Computed values

Crystal, Symmetry, Theory, Result
La2W3Si4, P21/c, r2SCAN meta-GGA, stiffness matrix element C46 -0.9 GPa
NaZnInCl₆, P3̄1c, r2SCAN+rVV10, enthalpy of formation -1.60 eV/atom
C₁₀H₁₉Br₂N₃, P2₁, r2SCAN+rVV10 shifted to the HSE06 gap, static index of refraction (electronic only) 1.68; high-frequency dielectric constant 2.84; index of refraction at 589 nm 1.72; Δn (long-wavelength limit) 0.068; birefringence Δn at 589 nm 0.076; Abbe coefficient 28
Na₅Pu₃O₁₂, P6̄2m, r2SCAN meta-GGA, net magnetization 0.25 μB/atom
La₂MoMnSi₂C, Cm, r2SCAN meta-GGA, atomic volume 19.7 Å³/atom
Ti₃GaC, P4/mbm, r2SCAN meta-GGA, bare conduction-electron plasma energy Ep 2.84 eV; lowest volume plasmon energy Ep 17.26 eV; solar absorptance of an opaque sample 50 %; luminous transmittance of a 10 nm thick film 19 %; spectral width of the hyperbolic regime 0.00 eV; average interband ε₂ between 800 and 2500 nm 22
Ba2Cu6As3, P-62m, r2SCAN meta-GGA, bare conduction-electron plasma energy Ep 2.19 eV; lowest bare plasma energy over all polarisations 1.03 eV; lowest volume plasmon energy Ep 12.03 eV; solar absorptance of an opaque sample 59 %; luminous transmittance of a 10 nm thick film 34 %; spectral width of the hyperbolic regime 0.31 eV
Lu₂GeO₅, Pnma, r2SCAN meta-GGA, average atomic basin volume of lutetium from Bader analysis 11.8 Å³; average atomic basin volume of germanium from Bader analysis 7.2 Å³; average atomic basin volume of oxygen from Bader analysis 13.8 Å³
Sr₂Pt₇AlP₃, I4̄m2, r2SCAN meta-GGA, atomic volume 17.4 Å³/atom
Cs₃RbAu₄, Pmmm, HSE06 hybrid DFT, computed band gap 0.83 eV
K₃UGe₂O₈, P3̄m1, r2SCAN+U, electron DOS mass mde 6.3 m₀; 300 K effective density of conduction-band states NC 4e+20 cm^-3; E(next same-spin CB) − E(lowest CB) 0.10 eV; hole eff. mass 25 m₀; density-of-states mass md* for holes 25 m₀; valence-band effective DOS at 300 K 3.2e+21 cm^-3
HfFe₆Ge₄Si₂, P6/mmm, r2SCAN meta-GGA, closest Fe–Si contact distance 2.43 angstrom; closest Fe–Ge contact distance 2.51 angstrom; nearest-neighbour spacing d(Ge–Ge) 2.57 angstrom; closest Hf–Ge contact distance 2.72 angstrom